Calculated properties

According to GW (G0W0@r2SCAN), K-site Cs (Cs(K)) in MnNaK2Cl6 [#87] (sublattice concentration 1/6) (remark: doubtful) has a calculated width of the largest electronic gap close to E_F of 2.732 eV.
At the LDA level, Hf-site Ti (Ti(Hf)) in Pd4HfCa3 [#123] (sublattice concentration 1/4) (remark: doubtful: it includes the strain energy of another functional's geometry) shows a substitution energy E_sub of 0.55 eV.
At the HSE06 level, the (110) face of ZrMnSrN3 [#11] (9.0 Å thick layer) (remark: doubtful: it includes the strain energy of another functional's geometry) shows an E_surf of 1.04 J m-2.
At the r2SCAN level, a neutral Ta vacancy (Vac(Ta)) (next to 5 Ge, 8 Ta and 2 V) in VTa9Ge6 [#38] (calculated in a cell of 32 atoms) shows an average DOS within approximately ±0.4 eV of the Fermi level of 0.526 states/eV per atom.
At the r2SCAN level, a neutral Ni-on-Al antisite (next to 6 Al, 4 Cu and 4 Ni) in CoNi2CuAl4 [P4mm] (32-atom cell, from the pure elements) shows a defect formation enthalpy ΔH_f of 0.83 eV.
At the r2SCAN level, Ge-site Ni (Ni(Ge)) in orthorhombic CaGeO3 perovskite (sublattice concentration 1/8) (remark: doubtful) shows a calculated width of the largest electronic gap close to E_F of 1.650 eV.
According to r2SCAN+rVV10, Te-site Cl (Cl(Te)) (site 2 of 4) in WSTe [#8] (doped with 12.5% chlorine) has a lattice parameter along the a axis of 27.65 Å, a unit-cell parameter b of 3.315 Å, a unit-cell edge length c of 5.747 Å, an average bond length at the dopant site (3 nearest neighbors) of 2.525 Å and a ΔV_atom/V_atom of -2.075 %.
At the r2SCAN level, the (110) face of Cu2AgAu3 [#123] (8.0 Å thick layer) shows an E_surf of 1.20 J m-2.